compound & symmetry & functional & result \\
\hline
YIrSn & Pnma & r²SCAN & occupation n_5p per Sn atom 2.8; centroid of the occupied Sn 5p PDOS (E_F = 0) -3.37 eV \\
MgRu₅Si₄ & P4/mmm & r²SCAN & mean Bader charge on magnesium atoms 1.58 e; mean Bader charge on ruthenium atoms -1.00 e; mean Bader charge on silicon atoms 0.85 e \\
WPO₅ & P2₁2₁2₁ & r2SCAN+U & bulk elastic modulus 66 GPa \\
Cs2LiCu3F12 & R-3m & r²SCAN & electron effective mass for density of states calculations 13 m_0; N_C (300 K) 1.2e+21 cm^-3; E(next same-spin CB) − E(lowest CB) 0.06 eV; effective mass (holes) 16 m_0; hole DOS mass m_dh 11 m_0; effective density of states in the valence band at 300 K 8.6e+20 cm^-3 \\